Simulation summary

Crystal; Symmetry; Case; Method; Remark; Result
α-quartz SiO2; P3221; Sn on Si's site next to interstitial O, charge +2, C1 symmetry; DFT (r2SCAN); -; "bond length O-O (at the defect) 1.225 Å; net spin moment 2 μB"
cubic molybdenum (Mo); Im-3m; interstitial F (F_{i}) diffusion, at the top of the highest barrier on the 3D diffusion pathway, 5 Mo neighboring F; DFT (r2SCAN); -; "shortest F-Mo distance 1.99 Å; distance of F from the nearest ideal Mo site 1.63 Å; length of F's hop 1.12 Å"
MoSi2; -; step along [1-10] on the (110) surface, C11b structure, unreconstructed, one layer high, from the vicinal (2 2 -1) surface with terraces 15.6 Å wide, second lowest-energy edge termination in PBEsol at midway chemical potentials, whose least coordinated atom is Si with 5 neighbours, stoichiometric, for the Si atom with 5 neighbours within 3.13 Å; DFT (PBEsol); -; "outward displacement from the bulk site (normal to the vicinal surface) 0.08 Å; mean change in its bond lengths from the bulk -1.2 %"
CH4 adsorption on Si(100)-2×1 with a single H on each atom of every dimer; -; not dissociated, surface concentration 0.85E14 cm-2; CCSD(T)-corrected RPA+rSE//r2SCAN+rVV10; not checked against measurements; adsorption energy (negative if bound) -0.12 eV
a-InGaZnO4 obtained at a quenching rate of 270 K ps⁻¹; -; O atom (bonded to 2 In and 1 Ga at 1.86 to 2.26 Å), defect-free, melt-quenched sample 5; HSE06 on r2SCAN geometries; "such values missed their lab check; a learned potential made the glass"; quadrupole coupling C_Q of ¹⁷O 5.38 MHz
doubly H-occupied O vacancy in amorphous indium gallium zinc oxide (In:Ga:Zn = 3:1:2); -; avg. over sites; DFT (r2SCAN); "a learned potential made the glass; not checked against measurements"; "reaction energy per H of filling the vacancy from H2 gas (negative if favourable) (charge 0 when empty and 0 when filled, Fermi level at the conduction band minimum) 0.26 eV; reaction energy per H of filling the vacancy from H2 gas (negative if favourable) (charge +2 when empty and 0 when filled, Fermi level at the conduction band minimum) 0.46 eV"
Sn segregated at the fcc Rh Σ5 (310)[001] symmetric tilt GB; -; solute coverage 1.09 atoms/nm²; DFT (r2SCAN); this method missed its lab check; segregation energy from its most stable site in bulk Rh (negative if bound) (most stable site) -0.52 eV
Ca2N; R-3m; r2SCAN structure; PBEsol + Boltzmann transport with a constant relaxation time; "the same calculation in r2SCAN missed its lab check on Hall coefficients for a constant mean free path; without dispersion, so weakly bound layers or chains may lie too far apart; so anisotropic that a polycrystal's value can lie far from the mean"; "ordinary weak-field Hall coefficient at 295 K (negative if electron-like) (field along a) -8.10 ×10⁻¹⁰ m³/C; ordinary weak-field Hall coefficient at 295 K (negative if electron-like) (field along c) -4.64 ×10⁻¹⁰ m³/C; ordinary weak-field Hall coefficient at 295 K (negative if electron-like) (averaged over directions) -6.95 ×10⁻¹⁰ m³/C"
Cu(100), with half a layer of Cl in fourfold hollows (c(2×2)); -; reaction H2 → H* + H* (on the surface's metal atoms), 1.01 nm² periodic slab, gas held at 10 Pa; transition-state theory on optB88-vdW//r2SCAN+rVV10; "r2SCAN+rVV10 missed its lab check on barriers; with estimated vibrations"; log10 of the rate constant of the reaction from the adsorbed state in s⁻¹ (250 °C) -7.4
Cl2 adsorbed on bare monoclinic ZrO2(-111); -; coverage 0.75 per nm², reacted: split into Cl (on O) and Cl (on Zr), 1 Cl-Cl bond opened; RPBE-D3//r2SCAN+rVV10; "not checked against measurements; other products may be lower"; reactive adsorption energy from the gas (negative if exothermic) -0.98 eV
3R-MoS2; R3m; interstitial N; G0W0 from r2SCAN + r2SCAN+rVV10 relaxation energies; "a lower state may be missing; not converged with the cell's size; not checked against measurements"; transition level above valence band (0/-1) 0.66 eV
reaction Ir(acac)3(g) + 24 H2O(g) → Ir(s) + 15 CO2(g) + 69/2 H2(g); -; acac: acetylacetonate; ωB97M(2) with measured sublimation enthalpies; the same calculation in ωB97M-V missed its lab check; reaction enthalpy at 298 K 10.50 eV